KGdPdO3 (space group C2/m) / r²SCAN / average partial charge on potassium by Bader partitioning 0.82 e / average partial charge on gadolinium by Bader partitioning 2.12 e / average partial charge on palladium by Bader partitioning 0.76 e / average partial charge on oxygen by Bader partitioning -1.23 e
MoIr5 (space group Cmmm) / r²SCAN / average partial charge on molybdenum by Bader partitioning 1.25 e / average partial charge on iridium by Bader partitioning -0.25 e
Sn2Y3 (space group P4/mbm, tetragonal) / r²SCAN / average partial charge on yttrium by Bader partitioning 1.32 e / average partial charge on tin by Bader partitioning -1.97 e
S5SiY7 (space group Cmcm, orthorhombic) / r²SCAN / average partial charge on yttrium by Bader partitioning 1.58 e / average partial charge on silicon by Bader partitioning -2.45 e / average partial charge on sulfur by Bader partitioning -1.71 e
In2Mg4SrZn (space group R-3m, rhombohedral) / r²SCAN / average partial charge on strontium by Bader partitioning 1.25 e / average partial charge on magnesium by Bader partitioning 1.29 e / average partial charge on zinc by Bader partitioning -1.65 e / average partial charge on indium by Bader partitioning -2.37 e
AuCHf3N (space group P-3m1, trigonal) / r²SCAN / average partial charge on hafnium by Bader partitioning 1.89 e / average partial charge on gold by Bader partitioning -1.49 e / average partial charge on carbon by Bader partitioning -2.17 e / average partial charge on nitrogen by Bader partitioning -2.00 e
CdF9Hg2K3 (space group P-3m1, trigonal) / r²SCAN / average partial charge on potassium by Bader partitioning 0.92 e / average partial charge on mercury by Bader partitioning 1.31 e / average partial charge on cadmium by Bader partitioning 1.51 e / average partial charge on fluorine by Bader partitioning -0.77 e
Bi3Cl4LuO4 (space group Amm2, orthorhombic) / r2SCAN+rVV10 / average partial charge on lutetium by Bader partitioning 2.21 e / average partial charge on bismuth by Bader partitioning 1.94 e / average partial charge on oxygen by Bader partitioning -1.28 e / average partial charge on chlorine by Bader partitioning -0.73 e
Ag3Au2La2 (space group C2/m, monoclinic) / r²SCAN / average partial charge on lanthanum by Bader partitioning 1.57 e / average partial charge on silver by Bader partitioning -0.37 e / average partial charge on gold by Bader partitioning -1.02 e
Ag2NbS4V (space group P-6m2, hexagonal) / r²SCAN / average partial charge on silver by Bader partitioning 0.31 e / average partial charge on niobium by Bader partitioning 1.53 e / average partial charge on vanadium by Bader partitioning 1.46 e / average partial charge on sulfur by Bader partitioning -0.90 e
InLa5Te4 (space group I4/m, tetragonal) / r2SCAN+rVV10 / average partial charge on lanthanum by Bader partitioning 1.49 e / average partial charge on indium by Bader partitioning -1.75 e / average partial charge on tellurium by Bader partitioning -1.43 e
HfSe6Zr2 (space group P-3m1, trigonal) / r2SCAN+rVV10 / average partial charge on hafnium by Bader partitioning 2.09 e / average partial charge on zirconium by Bader partitioning 2.03 e / average partial charge on selenium by Bader partitioning -1.02 e
BaAgIn3 (space group Cmcm) / r²SCAN / average partial charge on barium by Bader partitioning 1.26 e / average partial charge on silver by Bader partitioning -0.67 e / average partial charge on indium by Bader partitioning -0.20 e
CaSi2Sr (space group Pmc21, orthorhombic) / r²SCAN / average partial charge on strontium by Bader partitioning 1.27 e / average partial charge on calcium by Bader partitioning 1.34 e / average partial charge on silicon by Bader partitioning -1.30 e
V2Se3S (space group Pm) / r2SCAN+rVV10 / average partial charge on vanadium by Bader partitioning 1.44 e / average partial charge on selenium by Bader partitioning -0.67 e / average partial charge on sulfur by Bader partitioning -0.88 e
LaIrAuSn2 (space group P4/nmm) / r²SCAN / average partial charge on lanthanum by Bader partitioning 1.63 e / average partial charge on iridium by Bader partitioning -1.54 e / average partial charge on gold by Bader partitioning -0.87 e / average partial charge on tin by Bader partitioning 0.39 e
Au2BaCa2 (space group Cmc21, orthorhombic) / r²SCAN / average partial charge on barium by Bader partitioning 1.17 e / average partial charge on calcium by Bader partitioning 1.29 e / average partial charge on gold by Bader partitioning -1.88 e
Fe6Ge6Sr (space group P6/mmm, hexagonal) / r²SCAN / average partial charge on strontium by Bader partitioning 1.20 e / average partial charge on iron by Bader partitioning 0.17 e / average partial charge on germanium by Bader partitioning -0.37 e
Au5Ge2Sb2 (space group C2/m, monoclinic) / r²SCAN / average partial charge on gold by Bader partitioning -0.41 e / average partial charge on germanium by Bader partitioning 0.56 e / average partial charge on antimony by Bader partitioning 0.46 e
As2Ge2NbTa (space group P4mm, tetragonal) / r²SCAN / average partial charge on tantalum by Bader partitioning 1.34 e / average partial charge on niobium by Bader partitioning 1.23 e / average partial charge on germanium by Bader partitioning -0.44 e / average partial charge on arsenic by Bader partitioning -0.84 e
Ga4Ti5Zn (space group P4/mmm, tetragonal) / r²SCAN / average partial charge on titanium by Bader partitioning 0.97 e / average partial charge on zinc by Bader partitioning -0.99 e / average partial charge on gallium by Bader partitioning -0.97 e
AsBaBi (space group P21/m, monoclinic) / r2SCAN+rVV10 / average partial charge on barium by Bader partitioning 1.30 e / average partial charge on bismuth by Bader partitioning -0.47 e / average partial charge on arsenic by Bader partitioning -0.83 e
Ga2Se2Te2Zn (space group C2, monoclinic) / r2SCAN+rVV10 / average partial charge on zinc by Bader partitioning 0.69 e / average partial charge on gallium by Bader partitioning 0.88 e / average partial charge on tellurium by Bader partitioning -0.47 e / average partial charge on selenium by Bader partitioning -0.75 e
InNiS3Ti (space group P21/m, monoclinic) / r²SCAN / average partial charge on nickel by Bader partitioning 0.39 e / average partial charge on indium by Bader partitioning 0.81 e / average partial charge on titanium by Bader partitioning 1.77 e / average partial charge on sulfur by Bader partitioning -0.99 e